Relaxed structures from a DFT study of an O vacancy near the interface of amorphous Al2O3 on β-Ga2O3(-201)

They can include metastable forms and reference structures, such as a clean host or a free molecule. Learned potentials proposed many of the starting structures, and made any amorphous part.

A reaction's end (Al48Ga60HO161, charge +1), relaxed in r2SCAN:
270
Lattice="10.5862 0 0 0.3246 10.5813 0 0 0 25.3893" pbc="T T T"
Al 0.445 9.94 0.033
Ga 3.616 6.85 0.087
Ga 5.957 8.714 0.117
Ga 7.79 0.147 0.398
Ga 9.823 2.212 0.352
Ga 1.495 4.23 0.368
O 5.371 6.939 0.739
O 7.579 9.086 1.039
O 0.904 2.667 1.097
O 3.147 4.949 1.083
O 0.3 5.524 1.065
O 8.309 6.114 1.122
O 4.747 9.952 1.105
O 9.553 0.464 1.185
O 3.852 1.917 1.242
O 6.618 1.453 1.286
O 8.605 3.389 1.251
O 6.04 4.09 1.264
O 2.548 7.726 1.26
O 10.449 8.499 1.316
O 1.821 10.433 1.328
H 2.777 5.396 1.926
Ga 6.465 5.919 1.922
Ga 4.307 3.613 2.137
Ga 2.021 1.575 2.237
Ga 8.663 8.063 2.208
Ga 3.192 9.255 2.218
Ga 0.995 7.229 2.283
Ga 5.047 0.736 2.43
Ga 7.223 2.879 2.539
Ga 9.324 4.961 2.458
Ga 10.81 10.117 2.643
O 7.072 7.349 3.108
O 2.715 3.166 3.185
O 9.847 6.715 3.25
O 3.297 0.37 3.301
O 2.12 5.956 3.258
O 5.464 2.518 3.377
O 7.625 4.622 3.359
O 4.25 8.125 3.404
O 1.458 8.828 3.41
O 0.597 1.073 3.496
O 10.477 3.91 3.5
O 9.233 9.448 3.466
O 6.442 10.223 3.511
O 8.32 1.748 3.58
Ga 4.005 6.273 3.903
Ga 5.93 8.504 4.024
Ga 1.616 4.361 4.067
Ga 7.767 0.093 4.18
Ga 9.99 2.263 4.175
Ga 9.734 6.869 5.146
Ga 3.178 0.51 5.172
Ga 7.555 4.748 5.232
Ga 5.368 2.616 5.263
Ga 1.379 8.93 5.266
O 4.891 0.917 5.713
O 7.084 3.048 5.735
O 9.27 5.176 5.699
O 0.86 7.23 5.674
O 3.065 9.414 5.736
O 1.475 4.472 5.913
O 6.4 5.946 5.938
O 3.657 6.578 5.866
O 8.592 8.046 5.943
O 5.855 8.686 5.898
O 7.678 0.249 6.008
O 2.046 1.707 5.963
O 9.863 2.38 6.006
O 4.21 3.822 5.951
O 10.784 10.148 5.978
Ga 1.908 6.22 6.937
Ga 4.089 8.319 6.926
Ga 0.497 1.117 6.998
Ga 8.099 2.012 7.039
Ga 2.664 3.239 6.989
Ga 10.28 4.134 7.002
Ga 4.831 5.378 6.954
Ga 7.042 7.474 6.971
Ga 9.226 9.575 6.998
Ga 6.244 10.458 6.996
O 2.51 7.769 7.937
O 9.313 0.765 8.009
O 6.529 1.436 8.001
O 0.911 2.894 7.995
O 8.718 3.567 8.009
O 3.088 4.999 7.988
O 0.344 5.658 7.98
O 5.278 7.108 7.978
O 7.456 9.215 7.994
O 4.702 9.863 7.975
O 1.54 0.046 8.212
O 3.72 2.165 8.198
O 5.888 4.303 8.196
O 8.088 6.404 8.201
O 10.272 8.502 8.204
Ga 3.237 0.483 8.769
Ga 5.39 2.637 8.8
Ga 7.563 4.753 8.812
Ga 9.777 6.833 8.799
Ga 1.379 8.945 8.779
Ga 5.169 7.247 9.849
Ga 9.197 0.901 9.873
Ga 0.79 3.037 9.863
Ga 2.976 5.144 9.862
Ga 7.348 9.353 9.864
O 0.312 1.347 10.403
O 2.494 3.457 10.4
O 4.672 5.575 10.425
O 6.865 7.671 10.417
O 9.044 9.794 10.408
O 3.121 0.63 10.624
O 8.035 2.11 10.621
O 10.211 4.238 10.618
O 1.821 6.337 10.65
O 4 8.437 10.607
O 1.254 9.084 10.632
O 6.184 10.569 10.6
O 5.292 2.768 10.656
O 7.467 4.888 10.672
O 9.665 6.983 10.658
Ga 1.355 0.274 11.63
Ga 6.481 1.524 11.643
Ga 4.641 9.978 11.621
Ga 3.532 2.405 11.666
Ga 8.666 3.653 11.655
Ga 5.696 4.527 11.712
Ga 0.258 5.76 11.682
Ga 7.889 6.626 11.715
Ga 2.454 7.866 11.659
Ga 10.086 8.73 11.668
O 1.986 1.803 12.64
O 10.706 10.283 12.628
O 4.736 1.168 12.71
O 6.932 3.294 12.731
O 4.127 3.952 12.667
O 6.321 6.064 12.706
O 8.527 8.171 12.663
O 2.879 9.606 12.663
O 7.521 0.445 12.83
O 9.714 2.579 12.827
O 1.299 4.676 12.845
O 9.119 5.409 12.771
O 0.687 7.531 12.778
O 5.681 8.909 12.826
O 3.462 6.841 12.94
Ga 9.219 0.9 13.348
Ga 0.822 2.999 13.389
Ga 7.365 9.35 13.409
Ga 2.966 5.148 13.456
Ga 5.156 7.271 13.464
Al 2.8 9.736 14.433
Al 4.675 1.214 14.514
Al 6.889 3.382 14.528
Al 9.145 5.491 14.598
Al 0.571 7.642 14.594
O 4.458 10.156 14.942
O 6.304 1.761 14.998
O 1.303 0.246 15.148
O 8.546 3.869 15.083
O 0.196 5.975 15.114
O 9.088 0.989 15.185
O 0.743 2.917 15.218
O 5.669 4.531 15.203
O 2.176 8.237 15.153
O 2.884 5.05 15.266
O 8.019 6.678 15.311
O 5.335 7.377 15.31
O 7.268 9.494 15.25
O 3.534 2.312 15.353
O 9.996 8.758 15.39
Al 6.436 6.072 15.91
Al 1.866 1.72 16.002
Al 7.316 0.67 16.104
Al 4.07 3.901 16.095
Al 9.65 2.73 16.211
Al 5.568 9.059 16.162
Al 10.504 10.355 16.17
Al 1.367 5.163 16.443
Al 8.467 8.3 16.414
Al 2.356 8.316 16.955
O 5.662 0.136 17.069
O 0.114 1.376 17.124
O 7.982 2.237 17.094
O 10.486 4.178 17.181
O 8.736 10.197 17.226
O 1.52 6.791 17.346
O 6.755 8.084 17.331
O 3.961 9.06 17.266
O 2.654 4.182 17.438
O 6.932 5.248 17.386
O 2.617 1.046 17.547
O 1.048 9.453 17.457
O 5.099 3.518 17.666
O 9.319 7.198 17.696
Al 4.109 0.16 17.918
Al 6.978 3.412 18.087
Al 1.09 0.43 18.275
Al 8.21 5.952 18.346
Al 3.821 4.125 18.723
Al 0.333 7.436 18.67
Al 7.796 0.57 18.792
Al 10.222 4.116 18.91
O 8.47 4.269 18.985
Al 6.635 8.286 19.098
O 6.626 1.94 19.191
O 10.721 5.756 19.548
O 2.115 7.921 19.636
O 4.378 0.465 19.677
O 4.192 5.566 19.675
O 7.485 6.816 19.708
O 4.935 8.347 19.724
O 7.546 9.653 19.692
O 9.137 0.701 19.887
O 0.464 2.89 19.871
O 10.308 8.594 19.917
O 1.168 0.199 19.952
O 3.51 2.962 20.025
Al 3.618 7.182 20.111
Al 5.229 2.088 20.309
Al 1.948 3.073 20.816
Al 1.235 9.128 20.828
Al 9.054 9.617 20.838
Al 4.412 9.727 20.785
Al 10.52 1.292 20.888
O 5.844 3.738 21.02
Al 5.047 5.312 21.348
Al 0.339 5.828 21.29
Al 7.997 6.502 21.371
O 1.678 4.666 21.68
O 9.254 5.249 21.832
O 4.087 6.872 21.813
O 2.909 9.457 21.761
O 8.642 8.041 21.908
O 10.604 10.253 21.916
O 5.41 1.512 22.022
O 1.578 1.849 21.974
O 0.913 7.318 22.008
O 6.42 6.266 22.071
O 5.531 9.347 22.094
O 9.494 2.217 22.24
O 8.144 10.536 22.324
Al 6.164 0.089 22.748
Al 5.654 3.174 22.81
O 4.326 4.448 22.818
Al 5.49 7.666 22.799
Al 8.922 3.755 22.889
Al 9.264 0.643 23.201
Al 2.672 4.783 23.155
Al 3.081 9.468 23.535
O 7.245 3.759 23.556
Al 8.609 8.32 23.646
Al 1.736 1.741 23.69
Al 0.955 7.392 23.729
O 6.9 7.985 23.996
O 3.066 0.571 24.112
O 2.115 3.433 24.186
O 2.208 6.146 24.238
O 9.843 7.061 24.233
O 4.245 8.21 24.169
O 1.523 8.965 24.264
O 0.238 1.034 24.367
O 9.829 4.169 24.39
O 9.412 9.729 24.404
O 5.33 2.472 24.469
O 6.209 10.522 24.515
O 8.248 1.643 24.655
Al 4.512 1.016 25.145
Al 6.905 2.919 25.211
Al 9.521 5.676 25.261

A reaction's end (Al48Ga60HO161, charge +1), relaxed in r2SCAN:
270
Lattice="10.5862 0 0 0.3246 10.5813 0 0 0 25.3893" pbc="T T T"
Al 0.46 9.953 0.032
Ga 3.536 6.713 0.115
Ga 5.977 8.82 0.089
Ga 9.876 2.291 0.32
Ga 7.864 0.18 0.448
Ga 1.689 4.244 0.45
O 3.382 4.92 0.811
O 5.352 7.071 1.019
O 7.6 9.118 1.042
O 0.971 2.689 1.089
O 0.376 5.507 1.073
O 8.375 6.132 1.141
O 4.752 9.992 1.095
O 9.604 0.499 1.187
O 3.879 1.946 1.243
O 6.162 4.1 1.208
O 6.652 1.48 1.27
O 2.578 7.739 1.261
O 10.486 8.509 1.326
O 1.847 10.457 1.313
O 8.775 3.411 1.392
H 4.969 7.468 1.876
Ga 6.653 5.836 2.043
Ga 4.316 3.756 2.061
Ga 2.06 1.618 2.239
Ga 8.719 8.076 2.198
Ga 3.179 9.306 2.197
Ga 1.06 7.208 2.298
Ga 5.065 0.807 2.433
Ga 7.284 2.887 2.518
Ga 9.443 4.941 2.474
Ga 10.847 10.136 2.642
O 2.754 3.235 3.138
O 7.15 7.371 3.143
O 4.374 8.08 3.241
O 3.326 0.392 3.3
O 5.503 2.574 3.343
O 9.898 6.719 3.255
O 7.663 4.656 3.368
O 2.116 6.045 3.41
O 1.511 8.858 3.407
O 0.642 1.088 3.497
O 9.267 9.469 3.462
O 6.463 10.252 3.495
O 8.349 1.76 3.599
O 10.542 3.919 3.567
Ga 3.98 6.238 3.888
Ga 5.988 8.527 4.036
Ga 1.675 4.397 4.081
Ga 7.791 0.106 4.181
Ga 10.029 2.265 4.183
Ga 9.763 6.887 5.145
Ga 3.208 0.529 5.176
Ga 5.395 2.648 5.226
Ga 7.588 4.765 5.254
Ga 1.409 8.949 5.264
O 4.924 0.948 5.698
O 7.108 3.066 5.734
O 9.3 5.197 5.712
O 0.867 7.272 5.718
O 3.117 9.409 5.691
O 4.236 3.842 5.943
O 1.509 4.484 5.937
O 6.427 5.966 5.941
O 3.692 6.597 5.857
O 8.613 8.063 5.941
O 5.876 8.704 5.89
O 7.7 0.26 6.008
O 2.073 1.72 5.965
O 9.886 2.39 6.014
O 10.813 10.167 5.978
Ga 1.932 6.233 6.938
Ga 4.113 8.332 6.926
Ga 0.52 1.133 7.004
Ga 8.124 2.027 7.037
Ga 2.692 3.255 6.993
Ga 10.312 4.147 7.007
Ga 4.857 5.395 6.951
Ga 7.069 7.491 6.977
Ga 9.252 9.588 6.997
Ga 6.268 10.485 6.992
O 2.538 7.786 7.935
O 9.332 0.774 8.011
O 6.554 1.452 8.003
O 0.934 2.899 8.002
O 8.741 3.582 8.009
O 3.12 5.018 7.99
O 0.373 5.668 7.994
O 5.302 7.128 7.978
O 7.47 9.229 7.992
O 4.721 9.887 7.958
O 1.566 0.053 8.204
O 3.744 2.18 8.198
O 5.912 4.319 8.195
O 8.111 6.418 8.204
O 10.29 8.517 8.212
Ga 3.259 0.498 8.77
Ga 5.414 2.654 8.799
Ga 7.586 4.766 8.815
Ga 9.801 6.844 8.801
Ga 1.4 8.955 8.779
Ga 5.181 7.255 9.849
Ga 9.207 0.908 9.874
Ga 0.801 3.043 9.867
Ga 2.988 5.153 9.862
Ga 7.358 9.361 9.863
O 0.323 1.351 10.402
O 2.506 3.465 10.4
O 4.685 5.584 10.427
O 6.876 7.679 10.418
O 9.052 9.802 10.411
O 3.131 0.639 10.623
O 8.045 2.116 10.623
O 10.22 4.243 10.621
O 4.01 8.445 10.604
O 1.264 9.091 10.632
O 6.191 10.576 10.598
O 5.303 2.776 10.655
O 7.478 4.895 10.674
O 1.831 6.344 10.65
O 9.675 6.99 10.661
Ga 1.362 0.279 11.631
Ga 6.489 1.529 11.643
Ga 4.649 9.986 11.622
Ga 3.54 2.412 11.666
Ga 8.674 3.658 11.658
Ga 5.704 4.532 11.712
Ga 0.266 5.766 11.684
Ga 7.897 6.631 11.716
Ga 2.462 7.873 11.658
Ga 10.092 8.734 11.668
O 1.992 1.809 12.64
O 10.712 10.287 12.629
O 4.739 1.171 12.709
O 6.935 3.295 12.731
O 4.134 3.958 12.667
O 6.328 6.069 12.707
O 8.534 8.175 12.666
O 2.883 9.61 12.664
O 7.526 0.447 12.831
O 9.721 2.581 12.829
O 1.305 4.679 12.846
O 9.123 5.412 12.771
O 0.691 7.534 12.779
O 5.687 8.913 12.825
O 3.467 6.846 12.939
Ga 9.223 0.903 13.349
Ga 0.828 3.003 13.393
Ga 7.37 9.354 13.412
Ga 2.971 5.154 13.456
Ga 5.162 7.275 13.462
Al 2.794 9.733 14.434
Al 4.669 1.21 14.514
Al 6.885 3.378 14.529
Al 9.138 5.49 14.597
Al 0.562 7.641 14.593
O 4.452 10.152 14.942
O 6.297 1.757 14.998
O 1.297 0.245 15.149
O 8.541 3.868 15.078
O 0.189 5.973 15.112
O 9.084 0.986 15.187
O 0.74 2.918 15.221
O 5.664 4.526 15.203
O 2.167 8.235 15.152
O 2.88 5.051 15.265
O 8.011 6.676 15.312
O 5.331 7.375 15.309
O 7.263 9.492 15.253
O 3.526 2.308 15.353
O 9.987 8.756 15.392
Al 6.429 6.067 15.91
Al 1.859 1.717 16.008
Al 7.307 0.67 16.108
Al 4.062 3.897 16.091
Al 9.64 2.727 16.21
Al 5.559 9.055 16.162
Al 10.497 10.353 16.171
Al 1.354 5.157 16.439
Al 8.456 8.296 16.416
Al 2.342 8.308 16.954
O 5.648 0.129 17.07
O 0.106 1.372 17.126
O 7.97 2.242 17.085
O 10.468 4.176 17.179
O 8.722 10.197 17.233
O 1.505 6.784 17.346
O 6.743 8.081 17.335
O 3.949 9.049 17.265
O 2.637 4.17 17.429
O 6.92 5.248 17.39
O 1.035 9.447 17.458
O 2.606 1.037 17.551
O 5.086 3.518 17.664
O 9.302 7.194 17.698
Al 4.094 0.144 17.918
Al 6.965 3.407 18.086
Al 1.078 0.422 18.279
Al 8.198 5.947 18.355
Al 3.801 4.12 18.716
Al 0.315 7.431 18.671
Al 7.778 0.553 18.8
Al 10.203 4.105 18.907
O 8.451 4.26 18.988
Al 6.618 8.278 19.102
O 6.608 1.926 19.181
O 10.694 5.747 19.544
O 2.091 7.911 19.635
O 4.358 0.446 19.678
O 4.165 5.562 19.668
O 7.471 6.811 19.719
O 4.919 8.34 19.728
O 7.523 9.645 19.708
O 9.118 0.689 19.895
O 0.444 2.874 19.859
O 10.277 8.581 19.924
O 1.148 0.175 19.955
O 3.483 2.948 20.007
Al 3.596 7.178 20.108
Al 5.2 2.075 20.285
Al 1.926 3.065 20.805
Al 1.21 9.106 20.838
Al 4.394 9.712 20.797
Al 10.507 1.278 20.888
Al 9.034 9.61 20.852
O 5.808 3.729 20.995
Al 5.018 5.304 21.338
Al 0.316 5.821 21.285
Al 7.976 6.498 21.386
O 1.651 4.657 21.663
O 9.232 5.244 21.842
O 4.072 6.869 21.807
O 2.895 9.429 21.776
O 8.603 8.041 21.943
O 10.582 10.241 21.922
O 5.372 1.496 21.996
O 1.562 1.831 21.955
O 0.875 7.327 21.991
O 6.399 6.245 22.084
O 5.506 9.323 22.121
O 9.479 2.209 22.238
O 8.123 10.546 22.334
Al 6.139 0.089 22.732
Al 5.602 3.159 22.776
O 4.283 4.436 22.79
Al 5.467 7.634 22.815
Al 8.884 3.74 22.885
Al 9.253 0.641 23.205
Al 2.627 4.755 23.155
O 7.194 3.724 23.516
Al 3.086 9.418 23.553
Al 1.725 1.726 23.672
Al 0.926 7.393 23.713
Al 8.59 8.301 23.686
O 6.874 7.937 24.049
O 3.042 0.537 24.108
O 2.063 3.411 24.164
O 2.14 6.138 24.195
O 9.831 7.045 24.247
O 4.245 8.121 24.222
O 1.513 8.953 24.265
O 0.228 1.033 24.36
O 5.271 2.456 24.437
O 9.757 4.127 24.408
O 9.401 9.731 24.417
O 6.17 10.531 24.491
O 8.252 1.677 24.682
Al 4.466 1.011 25.144
Al 6.837 2.889 25.159
Al 9.579 5.645 25.283

A reaction's end (Al48Ga60HO161, charge +1), relaxed in r2SCAN:
270
Lattice="10.5862 0 0 0.3246 10.5813 0 0 0 25.3893" pbc="T T T"
Al 0.424 9.939 0.034
Ga 3.613 6.707 0.149
Ga 5.936 8.668 0.11
Ga 9.831 2.246 0.345
Ga 7.781 0.165 0.44
Ga 1.566 4.268 0.374
O 3.287 4.888 0.744
O 5.395 6.917 0.761
O 7.551 9.1 1.049
O 0.929 2.684 1.064
O 0.314 5.527 1.071
O 8.322 6.133 1.137
O 4.704 9.855 1.084
O 9.551 0.484 1.192
O 3.891 1.856 1.198
O 6.079 4.056 1.227
O 2.542 7.696 1.243
O 8.659 3.408 1.306
O 10.453 8.507 1.323
O 1.82 10.439 1.32
O 6.579 1.419 1.44
Ga 4.204 3.66 1.775
Ga 6.484 5.942 1.964
Ga 2.011 1.583 2.225
Ga 8.675 8.072 2.203
Ga 3.156 9.216 2.201
Ga 5.036 0.567 2.311
Ga 1.025 7.183 2.275
Ga 7.259 2.908 2.535
Ga 9.366 4.971 2.465
Ga 10.815 10.118 2.641
O 2.75 3.22 3.042
O 7.097 7.376 3.134
O 3.33 0.404 3.276
O 9.867 6.727 3.255
O 7.657 4.662 3.365
O 2.099 6.033 3.39
O 4.255 8.141 3.405
O 1.476 8.845 3.403
O 0.607 1.083 3.492
O 10.514 3.914 3.511
O 9.231 9.468 3.462
O 6.42 10.24 3.547
O 8.313 1.779 3.622
O 5.512 2.953 3.573
H 5.297 3.924 3.672
Ga 3.964 6.291 3.848
Ga 1.669 4.373 4.03
Ga 5.933 8.498 4.047
Ga 7.767 0.106 4.186
Ga 10.006 2.276 4.184
Ga 3.219 0.524 5.149
Ga 9.774 6.882 5.146
Ga 7.605 4.769 5.243
Ga 1.419 8.942 5.258
Ga 5.454 2.601 5.495
O 4.941 0.896 5.703
O 9.317 5.188 5.708
O 0.875 7.268 5.716
O 3.104 9.432 5.728
O 7.175 3.07 5.799
O 1.52 4.466 5.901
O 3.688 6.59 5.879
O 5.883 8.683 5.915
O 7.707 0.246 6.017
O 2.095 1.717 5.954
O 9.909 2.382 6.018
O 4.249 3.834 5.998
O 6.435 5.946 5.955
O 8.622 8.048 5.951
O 10.82 10.158 5.979
Ga 1.947 6.229 6.927
Ga 4.113 8.324 6.93
Ga 0.544 1.119 6.99
Ga 2.685 3.256 7.003
Ga 10.328 4.142 7.002
Ga 4.856 5.406 6.976
Ga 7.078 7.472 6.983
Ga 9.264 9.573 6.996
Ga 6.284 10.439 7.013
Ga 8.166 2.013 7.077
O 2.543 7.78 7.946
O 9.345 0.76 8.022
O 6.54 1.46 7.978
O 0.951 2.893 7.999
O 8.78 3.571 8.043
O 3.113 5.012 8.003
O 0.387 5.662 7.984
O 5.31 7.115 7.992
O 7.487 9.216 8.007
O 4.732 9.867 7.982
O 1.572 0.053 8.213
O 3.756 2.167 8.197
O 5.923 4.307 8.209
O 8.124 6.404 8.21
O 10.298 8.51 8.217
Ga 3.268 0.489 8.774
Ga 5.416 2.649 8.826
Ga 7.603 4.753 8.821
Ga 9.816 6.833 8.802
Ga 1.408 8.952 8.782
Ga 9.22 0.899 9.888
Ga 0.808 3.04 9.866
Ga 2.989 5.151 9.871
Ga 5.187 7.248 9.86
Ga 7.368 9.351 9.878
O 0.333 1.35 10.408
O 2.514 3.458 10.404
O 4.688 5.576 10.435
O 6.883 7.67 10.426
O 9.062 9.795 10.42
O 3.139 0.635 10.628
O 8.049 2.108 10.623
O 10.23 4.239 10.625
O 4.017 8.44 10.612
O 1.272 9.089 10.636
O 6.202 10.573 10.601
O 5.308 2.77 10.671
O 7.485 4.888 10.68
O 1.834 6.342 10.657
O 9.684 6.983 10.662
Ga 1.371 0.275 11.636
Ga 4.656 9.982 11.626
Ga 6.497 1.524 11.655
Ga 3.543 2.408 11.675
Ga 8.681 3.653 11.66
Ga 5.71 4.529 11.721
Ga 0.272 5.762 11.69
Ga 7.905 6.623 11.72
Ga 2.468 7.871 11.662
Ga 10.102 8.728 11.673
O 1.999 1.804 12.646
O 10.72 10.284 12.632
O 4.747 1.165 12.714
O 6.943 3.29 12.736
O 4.139 3.954 12.675
O 6.335 6.065 12.712
O 8.542 8.169 12.668
O 2.89 9.608 12.667
O 7.535 0.442 12.835
O 9.727 2.577 12.83
O 1.313 4.675 12.848
O 9.13 5.406 12.775
O 0.698 7.531 12.782
O 5.696 8.91 12.826
O 3.473 6.843 12.941
Ga 9.232 0.899 13.353
Ga 0.834 3 13.395
Ga 7.379 9.347 13.414
Ga 2.977 5.151 13.461
Ga 5.168 7.273 13.463
Al 2.798 9.733 14.437
Al 4.675 1.208 14.518
Al 6.889 3.376 14.532
Al 9.142 5.487 14.601
Al 0.568 7.639 14.597
O 4.458 10.15 14.943
O 6.303 1.756 15.001
O 1.302 0.246 15.148
O 8.544 3.865 15.084
O 0.193 5.971 15.112
O 9.088 0.988 15.189
O 0.744 2.919 15.223
O 5.667 4.525 15.201
O 2.172 8.234 15.153
O 2.885 5.051 15.269
O 8.013 6.674 15.309
O 5.332 7.374 15.309
O 7.267 9.491 15.253
O 3.531 2.307 15.353
O 9.99 8.755 15.388
Al 6.43 6.067 15.908
Al 1.863 1.718 16.009
Al 7.313 0.666 16.106
Al 4.065 3.896 16.092
Al 9.644 2.725 16.214
Al 5.562 9.054 16.162
Al 10.5 10.351 16.172
Al 1.357 5.153 16.439
Al 8.459 8.297 16.414
Al 2.349 8.307 16.955
O 5.655 0.13 17.072
O 0.111 1.371 17.125
O 7.973 2.233 17.097
O 10.468 4.176 17.178
O 8.729 10.194 17.228
O 1.509 6.782 17.339
O 6.746 8.081 17.33
O 3.953 9.052 17.264
O 2.635 4.163 17.429
O 6.921 5.246 17.386
O 1.039 9.446 17.453
O 2.611 1.037 17.55
O 5.086 3.516 17.663
O 9.305 7.194 17.69
Al 4.101 0.149 17.92
Al 6.965 3.41 18.089
Al 1.083 0.42 18.275
Al 8.197 5.952 18.349
Al 3.801 4.116 18.715
Al 0.318 7.436 18.661
Al 7.779 0.567 18.791
Al 10.203 4.114 18.906
O 8.451 4.266 18.987
Al 6.618 8.285 19.096
O 6.606 1.935 19.187
O 10.699 5.756 19.536
O 2.093 7.915 19.621
O 4.359 0.458 19.68
O 4.169 5.565 19.655
O 7.467 6.816 19.707
O 4.917 8.349 19.717
O 7.525 9.653 19.692
O 1.145 0.178 19.95
O 9.115 0.699 19.891
O 0.44 2.881 19.857
O 10.283 8.591 19.907
O 3.485 2.954 20.015
Al 3.598 7.181 20.093
Al 5.204 2.08 20.297
Al 1.921 3.074 20.804
Al 1.21 9.106 20.833
Al 9.035 9.613 20.832
Al 4.384 9.718 20.788
Al 10.507 1.283 20.882
O 5.816 3.74 20.994
Al 5.016 5.315 21.331
Al 0.323 5.84 21.276
Al 7.973 6.507 21.374
O 1.653 4.67 21.655
O 9.238 5.259 21.825
O 4.065 6.873 21.791
O 2.885 9.438 21.764
O 1.539 1.832 21.942
O 8.617 8.047 21.908
O 10.577 10.246 21.916
O 5.388 1.513 22.019
O 0.879 7.345 21.985
O 6.394 6.261 22.069
O 5.501 9.344 22.102
O 9.465 2.215 22.25
O 8.121 10.539 22.33
Al 6.141 0.084 22.745
Al 5.623 3.186 22.773
O 4.285 4.441 22.787
Al 5.455 7.654 22.802
Al 8.906 3.768 22.874
Al 9.247 0.634 23.194
Al 2.63 4.773 23.15
O 7.216 3.775 23.511
Al 3.069 9.424 23.544
Al 8.588 8.331 23.645
Al 1.687 1.73 23.658
Al 0.93 7.396 23.713
O 6.881 7.991 23.988
O 3.029 0.558 24.078
O 2.04 3.411 24.133
O 2.127 6.139 24.195
O 9.819 7.073 24.23
O 4.227 8.155 24.179
O 1.492 8.97 24.258
O 0.195 1.036 24.361
O 9.764 4.17 24.4
O 9.377 9.746 24.416
O 5.308 2.506 24.454
O 6.173 10.542 24.517
O 8.182 1.68 24.721
Al 4.478 1.039 25.046
Al 6.884 2.989 25.156
Al 9.527 5.688 25.269
